Calculated properties

| compound | symmetry | case | functional | remark | highest phonon wavenumber at q = 0 (without LO–TO splitting) [cm^-1] |
|---|---|---|---|---|---|
| Lu4InGaN2 | P-6m2 | - | DFT-PBEsol | without LO-TO splitting | 412 |
| LiNbCl6 | R-3 | - | DFT-PBEsol | without LO-TO splitting | 369 |
| ordered Hf<sub>0.5</sub>Zr<sub>0.5</sub>O<sub>2</sub> | P-4m2 | - | DFT-PBEsol | without LO-TO splitting | 656 |
| Cu<sub>7</sub>Sb | Fm-3m | - | SevenNet-0 (machine-learned potential) | without LO-TO splitting | 222 |
| CoFeBa<sub>2</sub>O<sub>6</sub> | Fm-3m | - | MACE-MPA-0 (machine-learned potential) | without LO-TO splitting | 323 |
| Zr2TiMo9 | Immm | - | DFT-PBEsol | without LO-TO splitting | 284 |
| tetragonal TiCaO<sub>3</sub> | I4/mcm | +1.5% uniaxial strain along [110] | MACE-MPA-0 (machine-learned potential) | without LO-TO splitting | 813 |
| MgHg<sub>2</sub>STe<sub>2</sub> | I-4m2 | - | optPBE-vdW | without LO-TO splitting | 262 |
| Al<sub>6</sub>Au<sub>6</sub>Ti | Immm | - | PET-OMat-S (machine-learned potential) | without LO-TO splitting | 341 |
| NiCo<sub>4</sub>RhPt<sub>2</sub> | P4/mmm | - | MACE-MPA-0 (machine-learned potential) | without LO-TO splitting | 228 |
| UBC | Cmcm | +1.6% biaxial strain in the (001) plane | PET-OMat-S (machine-learned potential) | without LO-TO splitting | 921 |
| AgCo<sub>2</sub> | I4/mmm | - | DFT-PBEsol | without LO-TO splitting | 268 |
| Pd<sub>2</sub>HfO<sub>6</sub> | P-31m | - | vdW-DF | without LO-TO splitting | 670 |
| La4Fe4AlGa | C2 | - | PET-OMat-S (machine-learned potential) | without LO-TO splitting | 250 |
| Sn<sub>3</sub>NiMn<sub>2</sub> | Cmmm | - | PET-OMat-S (machine-learned potential) | without LO-TO splitting | 250 |
| Au<sub>3</sub>Cu<sub>3</sub>Ag | I4mm | - | MACE-MPA-0 (machine-learned potential) | without LO-TO splitting | 195 |